Computed values

According to LDA on r2SCAN+rVV10 geometries, a free-standing (001) slab of polar orthorhombic (Pca21) Hf0.5Zr0.5O2 with 6 cation layers (P along c, Hf/Zr alternating planes, 1×2, +P face capped with 2 OH⁻ and −P face with 2 H⁺, 2×Ga_Hf and 1×V_O per 53 Å² cell, dopants in the centre layers) (remark: not checked against measurements; the doped film is only metastable; includes a lasting rearrangement of the host; includes a rearrangement of a face) has a solution energy (taking up β-Ga2O3 and giving off monoclinic HfO2) of 0.742 eV per Ga. At the one-shot HSE06 on r2SCAN+rVV10 orbitals and geometries level, a free-standing rutile (P42/mnm) TiO2(110) slab with 6 cation layers (2×1 cell, bare faces, 2 gallium in place of titanium and 1 oxygen vacancy per 38 Å² cell, dopants in the middle layers) (remark: not checked against measurements) shows a solution energy (taking up β-Ga2O3 and giving off rutile TiO2) of 0.876 eV per Ga. At the r2SCAN+rVV10 level, a free-standing (001) slab of monoclinic (P21/c) ZrO2 with 6 cation layers (unpassivated slab, 2×1 in-plane supercell, 2 Ga in place of Zr and 1 missing O per 54 Å², dopants in the second cation plane) (remark: not checked against measurements; the doped film is only metastable) shows a solution energy (taking up β-Ga2O3 and giving off monoclinic ZrO2) of 0.691 eV per Ga and a change on doping in the vacuum-level step (face near the dopants minus far face) of 0.34 eV. At the LDA on r2SCAN+rVV10 geometries level, a free-standing rutile (P42/mnm) SnO2(110) slab with 6 cation layers (2×1 cell, bare faces, 2 gallium in place of tin and 1 oxygen vacancy per 43 Å² cell, dopants in the middle layers) (remark: not checked against measurements) shows a solution energy (taking up β-Ga2O3 and giving off rutile SnO2) of 0.869 eV per Ga and a magnitude of the change on doping in the vacuum-level step of 0.05 eV.